Computed values

formula, space group, case, method, electronic density of states near the Fermi level (within about 0.4 eV) [states/eV per atom]
cubic TiH2, -, -, r2SCAN+rVV10, 0.450
collapsed tetragonal CaFe2As2, I4/mmm, "neutral Ca vacancy, 25-atom cell", GGA-PBEsol, 0.677
Ti2HfCN2, Immm, "Bi substituting for Ti, under -0.8% of biaxial strain in the (100) plane (on the ordered crystal's own axes), 10% Bi", GGA-PBE, 0.300
Hf6C5, C2/m, "neutral Hf vacancy (site 2 of 2), 33-atom cell", GGA-PBEsol, 0.293